Formula, Space group, Case, Theory, Remark, Density of states within about 0.4 eV of the Fermi level [states/eV per atom]
Ag₆InSn, "P-6m2, no. 187", "neutral Sn interstitial, 24 atoms per supercell", DFT-r2SCAN, doubtful, 0.258